First-principles data

## α-cristobalite SiO₂(101) with 4.9 ≡Si-OH per nm² (one OH per surface Si bearing it), etch step (*O)3SiF + HCl(g) → (*O)2SiClF + *OH (HCl breaking the Si-O back bond), surface area of 1.63 nm² per cell
ωB97M-V//r²SCAN+rVV10 results
remark: r2SCAN+rVV10 missed its lab check on barriers
intrinsic barrier from the adsorbed state: 1.60 eV
E_TS relative to the separated reactants: 1.16 eV
barrier height for the reverse reaction: 0.37 eV